First-principles data

formula	system	method	remark	result
gaseous i-C3F7I	name: heptafluoro-2-iodopropane	PBE0-D3(BJ)//ωB97X-D3(BJ)	not checked against measurements	vertical electron affinity 0.35 eV; adiabatic electron affinity 1.87 eV; anion vertical detachment energy 3.21 eV
gaseous Ta(NtBu)H2	name: (tert-butylimido)dihydridotantalum	ωB97M-V//ωB97X-D3(BJ)	not checked against measurements; spin-contaminated	vertical electron affinity 0.63 eV
gaseous ScCl2	name: scandium dichloride	B2GP-PLYP-D3(BJ)//ωB97X-D3(BJ)	not checked against measurements; not a one-electron transition, so may not be a spectrum's first strong band	vertical electron affinity 1.62 eV; anion vertical detachment energy 1.62 eV
gaseous Ir(NMe2)	name: (dimethylamido)iridium	B2GP-PLYP-D3(BJ)//ωB97X-D3(BJ)	not checked against measurements; spin-contaminated	vertical electron affinity 0.62 eV; adiabatic electron affinity 0.75 eV; anion vertical detachment energy 0.97 eV
gaseous CuH(acac)	name: (acetylacetonato)hydridocopper	ωB97M-V//ωB97X-D3(BJ)	not checked against measurements; the double hybrid and the other functionals disagree	vertical electron affinity 1.43 eV; adiabatic electron affinity 1.95 eV; anion vertical detachment energy 2.55 eV
gaseous WO	name: tungsten monoxide	CCSD(T)//ωB97X-D3(BJ)	not checked against measurements; includes a large, rough spin-orbit shift; a ground state's spin is unsure	vertical electron affinity 0.81 eV; adiabatic electron affinity 0.93 eV
gaseous OsO2	name: osmium dioxide	ωB97M-V//ωB97X-D3(BJ)	not checked against measurements	vertical electron affinity 2.74 eV; adiabatic electron affinity 2.98 eV
gaseous MoEt	name: ethylmolybdenum	B2GP-PLYP-D3(BJ)//ωB97X-D3(BJ)	not checked against measurements; spin-contaminated	vertical electron affinity 0.41 eV; adiabatic electron affinity 0.43 eV; anion vertical detachment energy 0.43 eV
gaseous Co(CO)2(NO)	name: dicarbonyl(nitrosyl)cobalt	ωB97M-V//ωB97X-D3(BJ)	not checked against measurements; spin-contaminated	vertical electron affinity 1.13 eV; adiabatic electron affinity 1.56 eV
gaseous RhCl	name: rhodium monochloride	ωB97M-V//ωB97X-D3(BJ)	not checked against measurements; spin-contaminated	vertical electron affinity 1.44 eV; adiabatic electron affinity 1.52 eV; anion vertical detachment energy 1.52 eV
gaseous Co(MeCp)(CO)	name: carbonyl(methylcyclopentadienyl)cobalt	r²SCAN-D4//ωB97X-D3(BJ)	not checked against measurements; the double hybrid and the other functionals disagree	vertical electron affinity 0.60 eV
gaseous SiOFBr	name: bromofluorooxosilicon	B2GP-PLYP-D3(BJ)//ωB97X-D3(BJ)	not checked against measurements	vertical electron affinity 0.48 eV; adiabatic electron affinity 1.76 eV; anion vertical detachment energy 2.99 eV